Crystal	System	Functional	Remark	⁶⁷Zn quadrupolar coupling constant C_Q [MHz]
amorphous-phase InGaZnO4	Zn atom (bonded to 4 O; 3.66 Å from the defect) at interstitial H (charge -1; as H on metal; nearest metals Zn at 1.6 Å, Ga at 1.7 Å, Zn at 3.0 Å, Zn at 3.2 Å and Ga at 3.3 Å)	HSE06 on r²SCAN geometries	such values missed their lab check; a learned potential made the glass; usually not the lowest form at this charge	-29.1